Simulation summary

Q: What does r2SCAN+rVV10 give for the reaction MoCl5 → MoCl4* + Cl* at a full inhibitor layer of butanal (bound by butanal → C4H7O* + H*; 3.8 per nm²), less one molecule per cell, on clean (001) surface of C54-TiSi₂ (cell footprint 1.57 nm²) (remark: not checked against measurements; other bonds change too; the inhibitors move aside, over an unknown barrier; the slab has a lower form)?
A: The ΔE, separated reactants → adsorbed products is -3.93 eV.